* LaScPd10Ge4 in C2/m: r2SCAN mean separation ⟨d⟩ between scandium and its 12 closest neighbors 3.171 Å, mean separation ⟨d⟩ between lanthanum and its 12 closest neighbors 3.239 Å